First-principles data

Q: What does DFT (LDA) give for a neutral In monovacancy in MgIn$_2$ (I4/mmm) (27-atom supercell)?
A: The density of states within about 0.4 eV of the Fermi level is 0.420 states/eV per atom.

Task: estimate the r2SCAN+rVV10 result for Ba4La3YTe8 (R-3m).
Answer: density of states within about 0.4 eV of the Fermi level 0.501 states/eV per atom

Task: estimate the r2SCAN+SOC result for AgCu$_3$Al$_6$ (P3m1).
Answer: density of states within about 0.4 eV of the Fermi level 0.241 states/eV per atom

Task: estimate the BEEF-vdW result for Ga replacing Ge (5-fold site) in Ca$_2$Zn$_4$AlGe$_3$ (P$\bar{4}$m2) (1 of 12 replaced).
Answer: density of states within about 0.4 eV of the Fermi level 0.213 states/eV per atom

Q: What does rVV10 give for a neutral Pt monovacancy (site 3 of 4) in Pt$_4$S$_2$Se$_5$Te (P3m1) (36-atom supercell)?
A: The density of states within about 0.4 eV of the Fermi level is 0.397 states/eV per atom.

Task: estimate the LAK result for Ga replacing Sn (next to 4 Si) in SiSn (Cm) (with 25% gallium).
Answer: density of states within about 0.4 eV of the Fermi level 0.229 states/eV per atom

Q: What does DFT-HSE06 give for CaAl$_4$ (Fmmm)?
A: The density of states within about 0.4 eV of the Fermi level is 0.283 states/eV per atom.

Q: What does DFT-HSE06 give for ScZrSnC (P-3m1)?
A: The density of states within about 0.4 eV of the Fermi level is 0.332 states/eV per atom.

Q: What does DFT-r2SCAN give for vanadium replacing W (site 3 of 4) in Cr$_3$W$_4$CN$_6$ (P3m1) (with 8.33% vanadium) (remark: doubtful: the cell isn't fully relaxed)?
A: The density of states within about 0.4 eV of the Fermi level is 0.423 states/eV per atom, the spin polarisation near the Fermi level is 19.27 %, the net spin moment of the cell is 12.07 μB and the largest spin moment on one atom is 2.485 μB.

Task: estimate the DFT-r2SCAN result for Nb$_6$CP$_2$ (C2/m).
Answer: density of states within about 0.4 eV of the Fermi level 0.435 states/eV per atom

Task: estimate the DFT-PBEsol result for Lu replacing Ti in L12 TiPt$_3$ (Pm$\bar{3}$m) (1 of 8 replaced) (remark: doubtful).
Answer: density of states within about 0.4 eV of the Fermi level 0.538 states/eV per atom

Task: estimate the DFT-PBEsol result for Mn replacing Ge (site 5 of 7) in Ge$_7$C$_5$ (Cm) (1 of 21 replaced).
Answer: density of states within about 0.4 eV of the Fermi level 0.213 states/eV per atom, spin polarisation near the Fermi level -14.17 %, net spin moment of the cell 1.526 μB and largest spin moment on one atom 1.497 μB

Task: estimate the DFT (LDA) result for Ru replacing Ir (site 1 of 2) in Sc$_2$Ir$_3$Rh$_3$B$_4$ (P2/m) (1 of 6 replaced).
Answer: density of states within about 0.4 eV of the Fermi level 0.389 states/eV per atom and largest spin moment on one atom 0.001 μB

Q: What does optB88-vdW give for a neutral H interstitial in Sr$_3$Si$_5$ (P31m) (24-atom supercell)?
A: The density of states within about 0.4 eV of the Fermi level is 0.315 states/eV per atom.

Task: estimate the DFT-PBEsol result for the neutral Ni vacancy (VNi) in tetragonal Ir1 Ni2 Pd1 Si2 (P4mm, #99) (simulation box of 24 atoms).
Answer: density of states within about 0.4 eV of the Fermi level 0.417 states/eV per atom

Q: What does r2SCAN+SOC give for a neutral Sb monovacancy (site 1 of 3) in Sr$_2$CaPd$_3$Sb$_4$ (P$\bar{4}$m2) (30-atom supercell)?
A: The density of states within about 0.4 eV of the Fermi level is 0.428 states/eV per atom.

Task: estimate the OFR2 result for Ge$_4$Si$_{11}$C (Cm).
Answer: density of states within about 0.4 eV of the Fermi level 0.064 states/eV per atom

Q: What does DFT-r2SCAN give for a neutral Mo monovacancy (next to 4 Al, 9 Mo and 1 Ti) in TiMo$_5$Al$_2$ (R$\bar{3}$m) (32-atom supercell)?
A: The density of states within about 0.4 eV of the Fermi level is 0.775 states/eV per atom.

Task: estimate the HSEsol result for a neutral Pt-on-Te antisite (site 1 of 2) in Pt5Se8Te2 (P3m1) (45-atom cell).
Answer: density of states within about 0.4 eV of the Fermi level 0.166 states/eV per atom

Task: estimate the DFT-r2SCAN result for a neutral Rh vacancy in La2Rh3Ge (P63/mmc) (36-atom cell).
Answer: density of states within about 0.4 eV of the Fermi level 0.641 states/eV per atom

Task: estimate the BEEF-vdW result for SrAu$_3$Zn$_2$ (P6/mmm).
Answer: density of states within about 0.4 eV of the Fermi level 0.389 states/eV per atom

Task: estimate the rVV10 result for neutral interstitial Sn in ZrTaSn$_2$S$_8$ (P2/m) (24-atom supercell).
Answer: density of states within about 0.4 eV of the Fermi level 0.346 states/eV per atom

Q: What does HSE12s give for ZrAuIn (P6$_3$mc)?
A: The density of states within about 0.4 eV of the Fermi level is 0.250 states/eV per atom.

Q: What does DFT-PBEsol give for a neutral In vacancy in U2Rh2In (P4/mbm) (30-atom cell)?
A: The density of states within about 0.4 eV of the Fermi level is 2.329 states/eV per atom, the spin polarisation near the Fermi level is 50.42 %, the net spin moment of the cell is 17.42 μB and the largest spin moment on one atom is 1.320 μB.